Simulation summary

* tetragonal (P42/nmc) HfO2 with In on 6.25% of the cation sites and compensating vacancies on 1.56% of the O sites, stress-free, one quasi-random Hf30In2O63 cell: DFT (r2SCAN) (remark: the same calculation in r2SCAN+rVV10 missed its lab check; the tetragonal cell is distorted, and is tetragonal only on average) energy relative to the polar o-phase (Pca2_1) 49.8 meV per formula unit
* monoclinic ZrO$_{2}$, space group P21/c, doped with lead (3.12% of cation sites) and containing 1.56% compensating oxygen vacancies, cell and ions relaxed to zero stress, single Zr$_{31}$PbO$_{63}$ SQS cell: r2SCAN+rVV10 (remark: not checked against measurements) energy relative to the polar o-phase (Pca2_1) -20.7 meV per formula unit
* tetragonal (P42/nmc) ZrO2 with Gd on 6.25% of the cation sites, Ce on 3.12% of the cation sites and compensating vacancies on 1.56% of the O sites, stress-free, one quasi-random Zr29Gd2CeO63 cell: HSE06 on r2SCAN+rVV10 geometries (remark: the same calculation in r2SCAN+rVV10 missed its lab check) energy relative to the polar o-phase (Pca2_1) 1.4 meV per formula unit
* antipolar Pbca phase of HfO$_{2}$ with Sm substituted on 18.8% of the cation sites and 4.69% of the O sites vacant for charge compensation, cell and ions relaxed to zero stress, single Hf$_{26}$Sm$_{6}$O$_{61}$ SQS cell: DFT-PBEsol (remark: not checked against measurements; the polar phase is strongly distorted; a more distorted form of the stress-free antipolar phase is lower) energy relative to the polar o-phase (Pca2_1) 5.5 meV per formula unit
* monoclinic ZrO$_{2}$, space group P21/c, doped with indium (6.25% of cation sites) and containing 1.56% compensating oxygen vacancies, cell and ions relaxed to zero stress, single Zr$_{30}$In$_{2}$O$_{63}$ SQS cell: DFT (r2SCAN) (remark: not checked against measurements) energy relative to the polar o-phase (Pca2_1) -47.9 meV per formula unit
* antipolar Pbca phase of HfO$_{2}$ with Er substituted on 18.8% of the cation sites and 4.69% of the O sites vacant for charge compensation, cell and ions relaxed to zero stress, single Hf$_{26}$Er$_{6}$O$_{61}$ SQS cell: DFT (r2SCAN) (remark: not checked against measurements; the polar phase is strongly distorted; a more distorted form of the stress-free antipolar phase is lower) energy relative to the polar o-phase (Pca2_1) -0.5 meV per formula unit
* antipolar Pbca phase of ZrO$_{2}$ with Mg substituted on 9.38% of the cation sites and 4.69% of the O sites vacant for charge compensation, cell and ions relaxed to zero stress, single Zr$_{29}$Mg$_{3}$O$_{61}$ SQS cell: HSE06 on r2SCAN+rVV10 geometries (remark: not checked against measurements; a more distorted form of the stress-free polar phase is lower) energy relative to the polar o-phase (Pca2_1) -14.2 meV per formula unit
* monoclinic Hf$_{0.5}$Zr$_{0.5}$O$_{2}$, space group P21/c, doped with samarium (18.8% of cation sites) and containing 4.69% compensating oxygen vacancies, cell and ions relaxed to zero stress, single Hf$_{13}$Zr$_{13}$Sm$_{6}$O$_{61}$ SQS cell: HSE06 on r2SCAN+rVV10 geometries (remark: not checked against measurements; the polar phase is strongly distorted; a more distorted form of the stress-free polar phase is lower) energy relative to the polar o-phase (Pca2_1) -31.4 meV per formula unit